Simulation summary

Q: What does DFT (LDA) give for trigonal Ga₂Ti₄GeC in P3̄m1 (superlattice, 1/1 stacking)?
A: The electronic DOS in a window of about ±0.4 eV centered on the Fermi energy is 0.695 states/eV per atom.

Q: What does LDA+SOC give for 1T-NbS2 in P-3m1?
A: The electronic DOS in a window of about ±0.4 eV centered on the Fermi energy is 0.533 states/eV per atom.

Task: estimate the DFT (r2SCAN) result for cubic ordered Mo₀.₅W₀.₅Cr₂ in F4̄3m (superlattice, 1/1 stacking).
Answer: electronic DOS in a window of about ±0.4 eV centered on the Fermi energy 1.234 states/eV per atom

Q: What does hybrid DFT (HSE06) give for rhombohedral Mo₂Nb₂C₃ in R3̄m (superlattice, 2/2 stacking)?
A: The electronic DOS in a window of about ±0.4 eV centered on the Fermi energy is 0.356 states/eV per atom.

Task: estimate the SG4 result for tetragonal CuAlPd₂ in P4/mmm (superlattice, 1/1 stacking).
Answer: electronic DOS in a window of about ±0.4 eV centered on the Fermi energy 0.207 states/eV per atom

Q: What does optB88-vdW give for cubic RhMo₃ in Pm3̄n?
A: The electronic DOS in a window of about ±0.4 eV centered on the Fermi energy is 1.177 states/eV per atom.

Q: What does rev-vdW-DF2 give for rock-salt TaC in Fm-3m?
A: The electronic DOS in a window of about ±0.4 eV centered on the Fermi energy is 0.309 states/eV per atom, the G_Hill is 230.6 GPa, the aggregate Young's modulus Y (VRH) is 562.8 GPa, the single-crystal elastic constant C11 is 754.1 GPa, the single-crystal elastic constant C12 is 126.0 GPa and the single-crystal elastic constant C44 is 187.2 GPa.
Experiment gives TaC (Fm-3m) a shear modulus of 220 GPa (B1, 300 K), a Young's modulus of 560 GPa, a C11 of 595 GPa (B1, single crystal, ultrasonics), a C12 of 150 GPa (B1, single crystal, neutron data) and a C44 of 153 GPa (B1, single crystal, ultrasonics).

Q: What does DFT-PBEsol give for CuAl5 in P4/mmm?
A: The electronic DOS in a window of about ±0.4 eV centered on the Fermi energy is 0.369 states/eV per atom.

Task: estimate the hybrid DFT (HSE06) result for Cr3Cu in Pm-3n.
Answer: electronic DOS in a window of about ±0.4 eV centered on the Fermi energy 0.693 states/eV per atom

Q: What does LAK give for orthorhombic Al₃RuNi in Cmmm (superlattice, 1/1 stacking)?
A: The electronic DOS in a window of about ±0.4 eV centered on the Fermi energy is 0.439 states/eV per atom.

Q: What does v2-sregTM give for Ni3HgGa2 in P4/mmm?
A: The electronic DOS in a window of about ±0.4 eV centered on the Fermi energy is 0.488 states/eV per atom.

Q: What does r2SCAN+D3(BJ) give for trigonal Sn₂Hf₂S₂Se₅Te in P3m1 (superlattice, 2/2 stacking)?
A: The electronic DOS in a window of about ±0.4 eV centered on the Fermi energy is 0.119 states/eV per atom.

Q: What does DFT (LDA) give for tetragonal dichromium boride?
A: The electronic DOS in a window of about ±0.4 eV centered on the Fermi energy is 0.851 states/eV per atom.

Q: What does hybrid DFT (HSE06) give for FeN2 in Pnnm?
A: The electronic DOS in a window of about ±0.4 eV centered on the Fermi energy is 0.168 states/eV per atom.

Q: What does hybrid DFT (HSE06) give for orthorhombic CoScBC in Pmm2 (superlattice, 3/3 stacking)?
A: The electronic DOS in a window of about ±0.4 eV centered on the Fermi energy is 0.305 states/eV per atom.

Task: estimate the r2SCAN-L result for orthorhombic FeMnNi₂ in Pmmm (superlattice, 3/3 stacking).
Answer: electronic DOS in a window of about ±0.4 eV centered on the Fermi energy 0.939 states/eV per atom, DOS spin polarization near EF -4.48 % and largest atomic spin magnetic moment 3.161 μ_B